Calculated properties

1. Hf3ZrO8 [P-4m2], -0.75% biaxial strain in the (100) plane: r²SCAN theoretical band gap 4.91 eV
2. VHf2NbC4 [Cmmm]: HSE06 theoretical band gap 0.00 eV